DFT results

At the DFT-PBEsol level, tetragonal calcium aluminum sulfide (CaAl₂S₄) (I422) shows an electron effective mass of 0.48 m_e.